First-principles data

* substitutional phosphorus on the carbon site in the vicinity of the polar-face 4H-SiC/SiO2 interface, in 4H-SiC, 1.2 Å from Si-face SiO2/4H-SiC(0001) interface 1, site coordinated by 4 Si: TASK (remark: one site in one model; one charge is only metastable; includes a wider rearrangement of the stack; its depth differs with its charge; the same calculation in HSE06 missed its lab check) (+1/-1) charge transition level above the VBM of 4H-SiC 3.60 eV